First-principles data

Formula & Case & Method & Remark & min. recoil energy required for ejection [eV] & Recoil-threshold to frozen-atom-removal energy ratio \\
\hline
p(2×2)-reconstructed Si(100) slab (initially adsorbate-free, tilted dimers) with H added at a surface density of 6.8 nm⁻² & recoil ejection of H from the surface, kick along the outward normal to the H atom, which has 1 H-Si bond to the surface and is outermost, 1.18 nm² cell at 0 K & r2SCAN molecular dynamics & this method missed its lab check on differences between elements' cohesive energies & 3.61 & 1.03 \\